Q: What does HSE06 hybrid DFT give for the Cr-Ag compound CrAg$_{8}$ [I4/mmm, no. 139]?
A: The density of states within about 0.2 eV of the Fermi level is 0.233 states/eV per atom, the spin polarisation near the Fermi level is -11.76 % and the largest spin moment on one atom is 4.250 μB.

Q: What does PBEsol+SOC give for a neutral Na vacancy in K2NaFeF6 [Fm-3m] (40-atom cell) (remark: doubtful)?
A: The calculated widest gap near the Fermi level is 1.259 eV.